Computed values

With PET-MAD-S 1.6 (machine-learned potential), we obtain for Y3Ti3Al2C2 in P4mm a volume per atom of 18.9 Å^3/atom.